{"formula": "Mn4WNb", "sg": "P-3m1", "xc": "DFT (r2SCAN)", "lattice constant a [Å]": 4.728, "lattice constant c [Å]": 7.758, "density [g/cm³]": 10.98, "mean distance to the nearest neighbour [Å]": 2.457}
{"formula": "IrTiZr", "sg": "Imma", "xc": "DFT (r2SCAN)", "lattice constant a [Å]": 5.379, "lattice constant b [Å]": 5.514, "lattice constant c [Å]": 7.092, "density [g/cm³]": 10.46, "mean distance to the nearest neighbour [Å]": 2.728, "shortest distance from Ir to its first shell of neighbours [Å]": 2.618}
{"formula": "MnBa2P2O8", "sg": "C2/m", "case": "(001) plane strained biaxially by +0.8%", "xc": "hybrid DFT (HSE06)", "lattice constant a [Å]": 12.30, "lattice constant b [Å]": 5.334, "lattice constant c [Å]": 6.864, "density [g/cm³]": 3.968, "mean distance to the nearest neighbour [Å]": 1.759, "shortest distance from O to its first shell of neighbours [Å]": 1.524}
{"formula": "Ba3Lu2Se6", "sg": "I4/mmm", "xc": "DFT-PBEsol", "lattice constant a [Å]": 5.234, "lattice constant c [Å]": 25.58, "density [g/cm³]": 5.856, "mean distance to the nearest neighbour [Å]": 2.784}
{"formula": "Mo2TiS2Se4", "sg": "P3m1", "xc": "r²SCAN+D3(BJ)", "lattice constant a [Å]": 3.311, "lattice constant c [Å]": 19.44, "density [g/cm³]": 5.575, "mean distance to the nearest neighbour [Å]": 2.494, "shortest distance from S to its first shell of neighbours [Å]": 2.427, "longest distance from S to its first shell of neighbours [Å]": 2.432}
{"formula": "barium lutetium tantalate (Ba2LuTaO6)", "sg": "P4/mmm", "xc": "DFT (r2SCAN)", "lattice constant a [Å]": 4.204, "lattice constant c [Å]": 8.417, "density [g/cm³]": 8.112, "mean distance to the nearest neighbour [Å]": 2.204}
{"formula": "MnCuRbTe2", "sg": "I-4m2", "xc": "DFT (r2SCAN)", "lattice constant a [Å]": 4.365, "lattice constant c [Å]": 15.39, "density [g/cm³]": 5.202, "mean distance to the nearest neighbour [Å]": 2.937}
{"formula": "Sn3Pb3S2Te4", "sg": "P4mm", "xc": "DFT-PBEsol", "lattice constant a [Å]": 4.406, "lattice constant c [Å]": 18.52, "density [g/cm³]": 7.170, "mean distance to the nearest neighbour [Å]": 2.977}
{"formula": "Sc4ZrS", "sg": "C2/c", "case": "at 1 GPa", "xc": "DFT (r2SCAN)", "lattice constant a [Å]": 15.16, "lattice constant b [Å]": 5.900, "lattice constant c [Å]": 6.337, "density [g/cm³]": 3.685, "mean distance to the nearest neighbour [Å]": 2.611, "shortest distance from S to its first shell of neighbours [Å]": 2.470}
{"formula": "GaOsO4", "sg": "P21/c", "case": "(100) plane strained biaxially by +1%", "xc": "DFT (r2SCAN)", "lattice constant a [Å]": 5.434, "lattice constant b [Å]": 4.557, "lattice constant c [Å]": 5.531, "density [g/cm³]": 8.476, "mean distance to the nearest neighbour [Å]": 1.944, "shortest distance from Os to its first shell of neighbours [Å]": 1.931}
{"formula": "PdNi11Ta2Ca2", "sg": "I4/mmm", "xc": "DFT (r2SCAN)", "lattice constant a [Å]": 5.336, "lattice constant c [Å]": 14.81, "density [g/cm³]": 9.400, "mean distance to the nearest neighbour [Å]": 2.568}
{"formula": "NiMnGe", "sg": "P63/mmc", "xc": "DFT-PBEsol", "lattice constant a [Å]": 4.010, "lattice constant c [Å]": 5.163, "density [g/cm³]": 8.601, "mean distance to the nearest neighbour [Å]": 2.404, "experiment": "a = 4.066, c = 5.392 Å (Ni2In type)"}